Computed values

Task: estimate the r2SCAN+rVV10 result for Ba₂GeS₄ (P2₁/m, No. 11).
Answer: electron DOS effective mass 1.3 m_0, Nc at 300 K 3.9e+19 per cm³, energy separation to the next conduction band 0.18 eV, mh 0.76 m_0, effective hole mass for density of states calculations 1.8 m_0 and effective DOS Nv (T = 300 K) 6.2e+19 per cm³

Task: estimate the DFT (r2SCAN) result for Ta₅Mo₄Zn (P4/mmm, No. 123) (remark: metallic, and in good metals electrons carry most of the heat).
Answer: bulk-to-shear modulus ratio 2.92, longitudinal wave speed cL 4.86 km/s, shear wave velocity 2.36 km/s, average sound velocity 2.65 km/s, Debye temperature (ΘD) 310 K and minimum lattice thermal conductivity κ_min 0.82 W m⁻¹ K⁻¹

Q: What does DFT (r2SCAN) give for Ti₈TaNb₂ (C2/m, No. 12)?
A: The magnitude of the spin contribution to the tantalum magnetic moment in the presence of SOC is 0.22 Bohr magnetons and the total spin magnetic moment with spin-orbit coupling is 2.42 μB per formula unit.

Task: estimate the DFT (r2SCAN) result for Mg₂Pd₂In (R-3m, No. 166).
Answer: principal component of the electric field gradient at the magnesium site 0.35 ×10²¹ V/m², asymmetry parameter η of the Mg EFG tensor 0.00, unsigned quadrupole coupling constant (QCC) of Mg 1.70 MHz, max. NQR freq. (Mg) 0.510 MHz, principal component of the electric field gradient at the palladium site -4.91 ×10²¹ V/m² and asymmetry parameter η of the Pd EFG tensor 0.00

Q: What does DFT (r2SCAN) give for CrRh₄ (I4/m, No. 87)?
A: The reflectance (λ = 450 nm) is 72 %, the reflectance (λ = 550 nm) is 74 %, the reflectance (λ = 633 nm) is 76 % and the reflectance (λ = 650 nm) is 76 %.

Q: What does DFT (r2SCAN) give for B2 LuIr (Pm-3m)?
A: The imaginary part of the interband dielectric function at 3 eV is 4.9 and the imaginary part of the interband dielectric function at 5 eV is 15.

Task: estimate the DFT (r2SCAN) result for Ti₅Ru₆In (Immm, No. 71).
Answer: mean Bader charge on titanium atoms 1.46 e, mean Bader charge on ruthenium atoms -1.27 e and mean Bader charge on indium atoms 0.35 e

Task: estimate the r2SCAN+U result for CaNiGe₂O₆ (P2₁/c, No. 14).
Answer: me* at 19° from the ab-plane normal 0.38 m_0, me* along b 0.40 m_0 and electron effective mass me* at 19° from a 0.41 m_0